Calculated properties

Compound & Space group & System & Theory & Remark & Result \\
\hline
alpha-Al2O3 & R-3c & Ca on Al's site next to Si on Al's site, charge +2, spin 1, about C1 symmetry, nucleus: O with 4 Al at 1.87 to 2.20 Å and 1 O at 2.15 Å, with the most spin & DD-PBE0 on HSE06 geometries & - & ¹⁷O hyperfine coupling (Axx + Ayy + Azz)/3 -30.9 MHz; A_dip(¹⁷O) (A∥ = A_iso + 2A_dip) -46.1 MHz; oxygen-17 quadrupole coupling constant (QCC) -9.86 MHz; net spin within the atom's Voronoi cell 0.563 electrons \\
atomic Cl adsorbed on Si-terminated CoSi2(111) precovered with 0.7 iPr-dad per nm² & - & 1.49 nm² cell, iPr-dad: 1,4-diisopropyl-1,4-diazabutadiene & RPBE//rev-vdW-DF2 & the same calculation in rev-vdW-DF2 missed its lab check on clean surfaces; the clean surface's cell may differ in width & ΔE_ads relative to the clean surface (positive = weaker adsorption) -0.12 eV \\
hydroxylated monoclinic HfO2 (001) facet with 7.6 μ-OH groups per nm² & - & surface O atom (bonded to H and 2 Hf, and to Ta of the adsorbate; 0.1 Å above the adsorbate-free surface's top heavy atom) beside the adsorbed product of the step O-H* + Ta(NtBu)(NEt2)3 → O-Ta(NtBu)(NEt2)2* + HNEt2, coverage 0.95 per nm² & r²SCAN ΔSCF on r²SCAN+rVV10 geometries & its lab check passed, but had no case like this; the product may have lower forms & O 1s BE (vs. E_vac of the adsorbate-free surface, one-point calibration to experiment) 537.27 eV; EB(O 1s) − EB(substrate O 1s) 1.97 eV; initial-state part of BE(O 1s) − BE(substrate O 1s) 1.13 eV; final-state contribution to the O 1s core-level shift relative to the substrate peak 0.84 eV \\
amorphous InGaZnO_x (In/Ga/Zn molar ratio 1/4/1) & - & O atom (bonded to 1 In and 3 Ga; 2.36 Å from the defect) at an O vacancy (charge 0; the missing O was bonded to 1 In, 1 Ga and 2 Zn; nearest metals Zn at 1.7 Å, In at 1.7 Å, Zn at 1.8 Å, Ga at 2.4 Å and Ga at 3.6 Å) & r2SCAN & such values missed their lab check; a learned potential made the glass & NQCC C_Q for ¹⁷O 4.08 MHz; asymmetry parameter η of the electric field gradient tensor 0.88 \\
cubic Y2O3 & Ia-3 & Al on Y's site next to interstitial O, charge +1, spin 1/2, on the Y site with 6 O at a mean 2.28 Å, about C1 symmetry, nucleus: O with 1 Al at 1.94 Å and 3 Y at 2.33 to 2.51 Å, 3.04 Å from the atom with the most spin & HSE06 & this charge is never the stable one & ¹⁷O hyperfine coupling (Axx + Ayy + Azz)/3 -2.43 MHz; A_dip(¹⁷O) (A∥ = A_iso + 2A_dip) -3.19 MHz; oxygen-17 quadrupole coupling constant (QCC) -2.16 MHz; ηQ 0.30; net spin within the atom's Voronoi cell 0.016 electrons; Np↑ − Np↓ in the atom's PAW sphere 0.015 electrons \\
gas-phase ligand exchange WH2Cp2 + SiH3N(CH3)2 → WH(N(CH3)2)Cp2 + SiH4 & - & - & ωB97X-D3(BJ) & - & W-N bond length in the first product (bond formed by the reaction) 2.06 Å; Mayer bond order of the first product's new tungsten–nitrogen bond 0.94; Hirshfeld charge of W in the first product 0.32 e; length of the new silicon–hydrogen bond in the second reaction product 1.48 Å; second-product Mayer bond order for the newly created Si–H bond 0.96; Hirshfeld charge on Si in the second product 0.29 e \\
hexagonal GaN & - & Ca_Ga-Mg_Ga, charge 0, spin 1, about C1 symmetry, nucleus: Ga with 4 N at 1.92 to 1.95 Å, 1.93 Å from the atom with the most spin & r²SCAN on HSE06 geometries & the sign means little, as η is near 1 & CQ(⁶⁹Ga) -9.60 MHz \\
near-interface Al vacancy in Al2O3/Al0.25Ga0.75N(0001) & - & 6.0 Å into the Al0.25Ga0.75N from interface 1, the Ga face, (0001), of Al0.25Ga0.75N against Al2O3, at a site bonded to 4 N & r2SCAN & one site in one model; a metastable level in HSE06; a broken-symmetry spin state; the same calculation in HSE06 missed its lab check & (+1/0) charge transition level above the VBM of Al0.25Ga0.75N 0.23 eV \\